Computed values

When Cl on Te's site next to In on Cd's site in zinc-blende CdTe (F-43m) (charge 0) is calculated with r2SCAN meta-GGA (remark: such values missed their lab check, which had only other elements), the Cd 3d ΔBE (initial state, defective minus perfect crystal, 3-atom average at 3.1 Å from the defect center) is 0.18 eV, the Te 3d ΔBE (initial state, defective minus perfect crystal, 3-atom average at 4.4 Å from the defect center) is -0.24 eV, the Te 3d ΔBE (initial state, defective minus perfect crystal, 3-atom average at 4.6 Å from the defect center) is 0.10 eV, the Te 3d ΔBE (initial state, defective minus perfect crystal, 3-atom average at 5.1 Å from the defect center) is 0.05 eV and the Cd 3d ΔBE (initial state, defective minus perfect crystal, 3-atom average at 5.8 Å from the defect center) is 0.04 eV.